An O atom (bonded to 4 Zn; 3.14 Å from the defect) at an O vacancy (charge 0; the missing O was bonded to 1 Ga and 3 Zn; nearest metals Ga at 1.5 Å, Zn at 1.6 Å, Zn at 2.7 Å, Zn at 2.8 Å and Zn at 3.1 Å) in a-Ga-Zn-O (cation ratio Ga:Zn = 1:5) was studied in HSE06 on r²SCAN geometries (remark: such values missed their lab check; a learned potential made the glass), where its ¹⁷O quadrupole coupling constant (C_Q) equals -1.60 MHz.
Within one-shot HSE06 on r²SCAN+rVV10 orbitals and geometries, a free-standing (001) film of 6 cation layers cut from polar orthorhombic (Pca21) ZrO2 (polar axis c, with 1 H2O taken up on each face per 27 Å² cell, faces named by its polarization as cut) (remark: not checked against measurements; the film left that phase as it relaxed, and what it became depends on the search; sensitive to the arrangement of H; the k-mesh can miss a band edge) is found to have a P+ surface electron affinity of 1.90 eV.
An O atom (bonded to 2 Ga and 1 Zn; 3.84 Å from the defect) at interstitial H (charge -1; as a hydroxyl; nearest metals Zn at 2.4 Å, Zn at 2.6 Å, Ga at 2.7 Å, In at 2.7 Å and In at 3.0 Å) in a-InGaZnO (In:Ga:Zn = 3:2:1) was studied in HSE06 on r²SCAN geometries (remark: such values missed their lab check; a learned potential made the glass; metals trap two of the electrons, and in HSE06 such forms are almost never as stable as charge +1; includes a lasting rearrangement of the glass), where its ¹⁷O quadrupole coupling constant (C_Q) equals 6.39 MHz.
An In atom (bonded to 5 O; 2.59 Å from the defect) at interstitial H (charge +1; as a hydroxyl; nearest metals Zn at 2.3 Å, Zn at 2.3 Å, Zn at 2.6 Å, In at 2.6 Å and In at 2.8 Å) in a-In-Zn-O (cation ratio In:Zn = 1:1) was studied in DFT-r2SCAN (remark: not checked against measurements; a learned potential made the glass; without the cell's charged background, about 0.2 eV higher per unit of positive charge; with the core hole its sign may differ), where its initial-state In 1s core-level binding energy shift relative to the In average in the defect-free film equals 0.03 eV and its In 1s binding energy shift without final-state effects, relative to the same atom in the absence of the defect equals -0.05 eV.
Within DFT-r2SCAN, Rh at the Ti position in rhombohedral barium titanate (space group R3m) (remark: the spin is unsure) is found to have a N_unpaired (q = +2) of 3, a N_unpaired (q = +1) of 2, a N_unpaired (q = 0) of 1, a N_unpaired (q = -1) of 0.0, a N_unpaired (q = -2) of 1 and an on-site magnetic moment of Rh in the +2 charge state, integrated over the PAW sphere of 1.42 Bohr magnetons.
A defect pair of Zr at the Si position and Zr at the Si position in alpha-quartz silica (minimum-energy configuration at every charge state) was studied in DFT-HSE06 (remark: the pair may not be bound; depends on the cell's size; not checked against measurements), where its pressure derivative of the (+1/0) level position above the valence-band maximum equals 146 meV/GPa and its pressure coefficient of the (+1/0) transition level relative to the conduction band, as depth below the CBM equals -41 meV/GPa.
Within DFT-r2SCAN, Cu diffusion along the (10-11)[1-210] symmetric tilt grain boundary in hcp Ru (remark: this method missed its lab check) is found to have a diffusion activation energy along [1-210], including any defect formation of 3.85 eV, a diffusion activation energy along [10-1-2], including any defect formation of 4.50 eV, an activation energy difference relative to bulk diffusion, along the easiest direction of -0.89 eV and a difference between grain-boundary and bulk activation energies plus segregation energy (lowest-barrier direction) of -1.43 eV.
the reaction Ni(CH2CHCH2)2* → Ni(CH2CHCH2)(CH2CHCH)* + H* on Si-terminated NiSi2(111) precovered with 5.2 CH2CHCH2 per nm² (simulation cell of 1.15 nm² in the surface plane) was studied in RPBE//rev-vdW-DF2 (remark: the surface itself rearranges; it may split as it lands; the layer has a lower arrangement that the search missed; the layer rearranges into a higher form than its reference, and a lower one may exist; the search may have missed a lower arrangement of the layer; the reactant is unbound in this method, so this means little), where its reaction barrier measured from the adsorbed reactant equals 3.08 eV.
Within LAK on r²SCAN geometries, Fd-3m diamond doped to a level of 2.8×10²¹/cm³ by replacing 1.56% of its C with As (non-SOC calculation, ordered array of neutral impurities, host at its undoped r2SCAN lattice constants) (remark: the same calculation in HSE06 missed its lab check) is found to have a calculated bandgap shift upon doping, measured between the host-like band edges of -0.223 eV.
Within r²SCAN+rVV10, initially bare tetragonal SrTiO3(001), SrO-ended, after replacing 7.4 O per nm² by S (lateral cell area of 1.21 nm²) (remark: a rebuilt layer, which a real surface needn't reach) is found to have a highest occupied energy level in the top half of the slab with respect to vacuum of -5.23 eV and an E_LUMO − E_vac for the upper half of the slab of -3.92 eV.
Within DD-r²SCAN, a defect pair of an interstitial H atom and a monovacancy in diamond (carbon) (spin magnetic moments of 1 and 2 μB in charge states 0 and -1, respectively) (remark: may be a broken-symmetry spin state; such values missed their lab check) is found to have a 0 K emission peak width (FWHM) for capture of a CBM electron by the 0 charge state of 0.23 eV and a PL FWHM (0 K, hole capture, initial charge -1) of 0.25 eV.
a bilayer of PtSSe (Se-Pt-S from the bottom) on PtSe2 midway between AbC AbC and AbC BcA stacking (sites lettered from the bottom, anions in capitals, strained to a common lattice) was studied in DFT (LDA) (remark: not checked against measurements), where its stacking energy relative to AbC AbC equals 74.83 meV per unit cell, its d_int (distance between the layers' facing atomic planes) equals 2.950 Å and its ΔV (top vacuum − bottom vacuum) equals -656.1 mV.